We ran r2SCAN on a (110) slab of MoCo intermetallic (space group Cmme, no. 67) and found that its E_vac − EF is 4.39 eV.
We ran r2SCAN on the (110) surface of ScPdAuGa (space group F-43m) and found that its E_vac − EF is 4.05 eV.